Simulation summary

ordered Mg0.5Cd0.5Se [P-4m2], biaxial ε∥ = -3.6%, (001) plane / r2SCAN / calculated smallest direct gap: 2.014 eV
HfWO4 [I41md] / HSE06 (remark: doubtful) / calculated smallest direct gap: 0.887 eV
magnesium carbonate [P321], +1% [0001] uniaxial strain / HSE06 / calculated smallest direct gap: 7.175 eV
ordered Zn0.25Cd0.75Te [R3m] / LMBJ / calculated smallest direct gap: 1.748 eV
RbKAg2Te2 [P-3m1] / SCAN / calculated smallest direct gap: 0.628 eV
AlN7Sc5Y [R3m] / HSE06 / calculated smallest direct gap: 2.037 eV / harmonic average of the effective mass of holes over crystal directions: 0.393 mₑ
GeHf2S4Se2 [Cm], -1.5% [010] uniaxial strain / r2SCAN-L / calculated smallest direct gap: 0.743 eV
AlAsIn2P2 [Cm], under 0.5 GPa pressure / DD-RSH-CAM / calculated smallest direct gap: 1.708 eV
As3BIn4Sb2 [Cm] / HSE06 / calculated smallest direct gap: 0.277 eV
Ag2BaS2Se2Sn [C2], biaxial ε∥ = -1%, (001) plane / HSE06 / calculated smallest direct gap: 1.692 eV / elastic strain energy: 0.800 meV atom⁻¹ / avg. in-plane stress (+ = tension): -0.484 GPa
Cs4CuO2RbTe [P4/mmm], [110]–[001] shear strain: +3.38% / TASK / calculated smallest direct gap: 2.479 eV
rock-salt lead(II) sulfide, -1.5% [110] uniaxial strain / r2SCAN+rVV10 / calculated smallest direct gap: 0.543 eV [measured: unstrained PbS (rocksalt, Fm-3m): smallest direct gap 0.41 eV (300 K, direct)]
Ba2ClO3Sc [P4/nmm] / AM05 / calculated smallest direct gap: 3.839 eV
ordered Sc0.5In0.5N [C2/m], +1.2% [001] uniaxial strain / HSE06 / calculated smallest direct gap: 2.610 eV
As5Ga4In2P [Pmm2] / PBEsol / calculated smallest direct gap: 0.198 eV
ordered Cs0.5Rb0.5H2N [Pm], (001) plane strained biaxially by +3%, remaining dimensions unchanged / DD-r2SCANH / calculated smallest direct gap: 5.207 eV